{"compound": "α-cristobalite SiO2(101) slab bearing 4.9 single silanols (≡Si-OH) per square nanometer of surface", "system": "band of the O-H stretch of hydrogen-bonded OH bonded to Si (the highest in wavenumber of 3 such; one mode per cell) at the reacting site after the step O-H* + Si(nPr)(OMe)3 → O-Si(OMe)3* + C3H8, cell area 1.6 nm²", "method": "r2SCAN+rVV10", "remark": "not checked against measurements; the product may have lower forms", "IR intensity per cell with the field normal to the surface [km/mol]": 11}